{"compound": "TiZr2HfO8", "space_group": "P-42m", "system": "+1.5% biaxial strain in the (001) plane, other dimensions held", "method": "PBEsol", "remark": "doubtful", "effective mass of electrons [m₀]": 1.94}
{"compound": "ordered InSb0.75P0.25", "space_group": "P-43m", "method": "LDA", "remark": "without LO-TO splitting", "top zone-centre optical mode [1/cm]": 284}
{"compound": "BiLiPd2", "space_group": "Fm-3m", "method": "PBE", "volume [Å^3/atom]": 17.7}
{"compound": "SnAs", "space_group": "Fm-3m", "system": "on the lattice of SnP", "method": "r2SCAN", "density of states within about 0.2 eV of the Fermi energy [states/eV per atom]": 0.271, "average band velocity magnitude at E_F [10⁵ m/s]": 16.42}
{"compound": "InGaAlP3", "space_group": "P3m1", "method": "PET-OMAD-S (machine-learned potential)", "remark": "without LO-TO splitting", "top zone-centre optical mode [1/cm]": 447}
{"compound": "LuLaO3", "space_group": "P3m1", "method": "LDA", "enthalpy of formation [eV atom⁻¹]": -3.73}
{"compound": "ordered Mg0.4Zn0.6O", "space_group": "Cm", "method": "PBE", "remark": "doubtful: it includes the strain energy of another functional's geometry", "enthalpy of formation [eV atom⁻¹]": -1.87}
{"compound": "pyrite-type CdS2", "system": "+3% uniaxial strain along [111], other dimensions held", "method": "PBEsol", "remark": "doubtful", "mean high-frequency relative permittivity": 8.058, "directionally averaged long-wavelength refractive index": 2.839}
{"compound": "W3S5Se", "system": "sheet, +2.25% uniaxial strain along a shortest lattice vector, other dimensions held", "method": "GFN1-xTB (tight binding)", "calculated E_g (direct) [eV]": 1.959}
{"compound": "TiGe3O8", "space_group": "C2/m", "system": "+2% biaxial strain in the (010) plane", "method": "rigid-ion Morse (force field)", "strain energy [meV per atom]": 10.65, "average in-plane stress (σ_xx + σ_yy)/2 (tensile > 0) [GPa]": 8.396}
{"compound": "scheelite-type HfGeO4", "method": "PBE", "lowest optical phonon frequency at Γ (imaginary shown as negative) [1/cm]": 133.6}
{"compound": "Ta2Hf3S2Se8", "space_group": "Cm", "system": "+2% biaxial strain in the (010) plane", "method": "PBE", "density of states within about 0.4 eV of the Fermi energy [states/eV per atom]": 0.318}
{"compound": "GaTe", "system": "sheet", "method": "PBE+D3", "CBM depth below vacuum [eV]": 3.82}
{"compound": "GeBi2Se2Te2", "space_group": "Imm2", "method": "SCAN", "remark": "doubtful: so small a gap may close between the k-points", "calculated electronic band gap [eV]": 0.02}
{"compound": "Ti2PbGeO6", "space_group": "P4mm", "method": "PBEsol", "remark": "doubtful: it includes the strain energy of another functional's geometry", "enthalpy of formation [eV atom⁻¹]": -2.32}
{"compound": "HfMgO3", "space_group": "P4mm", "method": "LDA", "volume [Å^3/atom]": 13.1}